{"compound": "the reaction SiH3Br* → SiH2Br* + H* on Si-terminated C49-TiSi2(021) (axes a < c < b)", "method": "harmonic transition-state theory on r2SCAN+rVV10//rev-vdW-DF2", "remark": "the same calculation in rev-vdW-DF2 missed its lab check on barriers; the saddle has no imaginary mode on a rigid slab", "log10 k_fwd (s⁻¹) at 200 °C": 12.5, "log10 k_fwd (s⁻¹) at 300 °C": 12.5, "log10 k_fwd (s⁻¹) at 400 °C": 12.4, "log10 of the site-normalized backward rate constant in s⁻¹ at unit coverages, 300 °C": 1.5, "log10 of the reaction probability per incident gas molecule at 300 °C": -1.2}
{"compound": "gaseous SiMe2(NMe2)⁺", "system": "singlet, cation of: (dimethylamido)dimethylsilicon", "method": "ωB97X-D3(BJ)", "Si(center)–C(ligand) distance [angstrom]": 1.832, "r(Si-N) [angstrom]": 1.650, "C–Si–C angle [deg]": 123, "bond angle ∠(C–Si–N) [deg]": 119}
{"compound": "MgO", "space_group": "No. 225", "system": "C atom occupying an O lattice site, at the chemical-potential limit giving the lowest formation energy, Δμ(C) = 0 eV, Δμ(O) = -5.95 eV (elemental references)", "method": "r2SCAN with HSE06 band edges", "remark": "not checked against measurements", "formation energy at the VBM for charge state +2 [eV]": 0.53, "formation energy at the VBM for charge state +1 [eV]": 1.48, "formation energy at the VBM for charge state 0 [eV]": 4.11, "formation energy at the VBM for charge state -1 [eV]": 8.00, "formation energy at the VBM for charge state -2 [eV]": 13.12, "midgap formation energy [eV]": 4.11}
{"compound": "clean Si-Co-Si trilayer-terminated CoSi2(111)", "system": "C atom (bonded to O and S, and to Co of the surface) of intact adsorbed COS, surface coverage 0.91 nm⁻²", "method": "RPBE ΔSCF on r2SCAN+rVV10 geometries", "remark": "not checked against measurements; at best metastable, as a reacted form is lower", "XPS chemical shift of C 1s vs. C bonded to O and S in the free COS molecule, corrected by adding the adsorbate-free surface's work function [eV]": -4.50}
{"compound": "C54 TiSi2(001) / about 5 Å of melt-quenched TaN / C54 TiSi2(001) junction", "system": "the lowest in energy of 3 small samples, listed from the bottom up, close-packed rows parallel, with a the shortest axis and c the longest", "method": "LAK + Landauer transport", "remark": "the same calculation in r2SCAN missed its lab check on sharp joins of pure metals; a learned potential made the glass; the film is partly ordered; the film has reacted with the leads", "specific resistance (resistance × area) [fΩ m²]": 4.31, "average reflection probability R [%]": 70.0, "specific Landauer conductance (per unit area) [×10¹⁵ S/m²]": 0.1624}
{"compound": "bixbyite In2O3", "space_group": "Ia-3", "system": "Si on In's site next to a vacancy of O, charge +3, on the In site with 6 O at 2.13 to 2.23 Å, atom: O with 1 Si at 1.66 Å and 3 In at 2.38 to 2.43 Å, 1.7 Å from the defect", "method": "HSE06 ΔSCF on r2SCAN geometries", "remark": "such values missed their lab check", "ΔBE(O 1s) vs. defect-free bulk [eV]": 1.71}
{"compound": "a-InGaZnO4 at a low density of 5.53 g/cm³", "system": "H atom (neighbours Zn at 1.68 Å (which has 4 O), Zn at 1.88 Å (4 O), Zn at 2.06 Å (4 O); nearest O at 2.52 and 2.55 Å) at interstitial H (charge -1; as H on metal; nearest metals Zn at 1.7 Å, Zn at 1.9 Å, Zn at 2.1 Å, Ga at 2.7 Å and Zn at 2.7 Å)", "method": "HSE06 on r2SCAN geometries", "remark": "such values missed their lab check, which had only other elements; a learned potential made the glass; usually not the lowest form at this charge", "²H C_Q [MHz]": 0.041, "EFG asymmetry parameter η": 0.69}
{"compound": "bare monoclinic HfO2(001)", "system": "F atom (in F5W; bonded to W; one of 2 alike) of reacted WF6 (split into F5OW (with O from the slab, on Hf) and F (on Hf)), coverage 0.95 per nm²", "method": "r2SCAN ΔSCF on r2SCAN+rVV10 geometries", "remark": "its lab check passed, but had no case like this; the surface is metastable, as it has a lower form; other products may be lower; less sure, as electrons probably drifted into a level that the hole pulls down", "F 1s core ionization energy (relative to the vacuum level of the surface with no adsorbate, calibrated using one experimental peak) [eV]": 692.29}
{"compound": "the gas-phase dissociation Ga(CH2tBu)Cl2 → Ga(CH2tBu)Cl + Cl", "method": "ωB97M-V//ωB97X-D3(BJ)", "remark": "not checked against measurements", "bond strength (BDE, 0 K) [eV]": 4.37}
{"compound": "[Zn(NO3)(H2O)5]⁺(aq) + NO3⁻(aq) ⇌ [Zn(NO3)2(H2O)4](aq) + H2O", "system": "ligand, in any protonation state: nitrate", "method": "ωB97M-V/C-PCM//B3LYP-D4 with no outer waters", "remark": "the same calculation in ωB97M-V/SMD missed its lab check", "log K for binding at 25 °C": 2.7}
{"compound": "AlN(0001) with three NH2 and one NH3 per four surface Al atoms", "system": "reaction N-H* + Hf(NEtMe)4 → N-Hf(NEtMe)3* + HNEtMe (Hf(NEtMe)4 = tetrakis(ethylmethylamido)hafnium), supercell area 1.00 nm², p_gas = 10 Pa", "method": "transition-state theory on r2SCAN+rVV10", "remark": "this method missed its lab check on sticking probabilities; crowded by its periodic images; the polar slab has an unscreened field", "common logarithm of the net per-site reaction rate in s⁻¹ at 150 °C, competition from other reactions ignored": -4.8, "common logarithm of the net per-site reaction rate in s⁻¹ at 250 °C, competition from other reactions ignored": -4.8, "common logarithm of the net per-site reaction rate in s⁻¹ at 350 °C, competition from other reactions ignored": -4.8, "common logarithm of the net per-site reaction rate in s⁻¹ at 450 °C, competition from other reactions ignored": -4.8}
{"compound": "ZB GaN containing 12.5% magnesium and 12.5% silicon (cation basis)", "system": "0 GPa, Ga36Mg6Si6N48 quasirandom supercell, single configuration", "method": "LDA", "remark": "not checked against measurements", "lattice constant a [angstrom]": 4.437}
{"compound": "iron-doped ZrO2 in the polar Pca2_1 phase, Fe on 6.25% of cation sites with compensating V_O on 1.56% of O sites", "system": "0 GPa, Zr30Fe2O63 quasirandom supercell, single configuration", "method": "r2SCAN", "remark": "not checked against measurements", "ε∞ (mean)": 5.12}
{"compound": "an isolated pair of neutral Zr and Ba atoms", "system": "lowest electronic state found, relative to the separate atoms", "method": "scalar-relativistic Hartree-Fock", "remark": "not checked against measurements", "V(r = 2.4 Å) [eV]": 1.725, "V(r = 2.6 Å) [eV]": 0.734}
{"compound": "diamond cubic Si", "space_group": "Fd-3m", "system": "interstitial Ge, net spin 1 μB at charge +1 and 0 μB at charge 0, in a metastable form at charge +1", "method": "HSE06 + one-dimensional multiphonon theory", "remark": "one charge is never the lowest (negative U); from an extrapolated curve; such values missed their lab check badly, and real capture can be far faster", "direct MPE hole capture cross section at room temperature (initial charge 0) [cm²]": 4.1e-14, "direct MPE hole capture cross section at 150 K (initial charge 0) [cm²]": 6.5e-14, "direct MPE hole capture cross section at 450 K (initial charge 0) [cm²]": 3e-14, "hole capture coefficient Cp at room temperature by direct multiphonon capture, initial charge state 0 [cm³/s]": 6.4e-07, "apparent activation energy Eσ for hole capture at charge 0, from the cross-section near 300 K [eV]": -0.02}
{"compound": "aqueous reaction H2O2 + H16Si10 (SMILES [SiH2]1[SiH]2[SiH2][SiH]3[SiH2][SiH]1[SiH2][SiH]([SiH2]2)[SiH2]3) → H2O + H16OSi10 (SMILES O[Si]12[SiH2][SiH]3[SiH2][SiH]([SiH2][SiH]([SiH2]3)[SiH2]1)[SiH2]2)", "system": "1 M undissociated species in pure water, implicit solvent only", "method": "LC-ωPBE-D3(BJ)/SMD//B3LYP-D4", "remark": "checked against only a few measurements", "ΔrG(25 °C) [kJ mol⁻¹]": -395.0}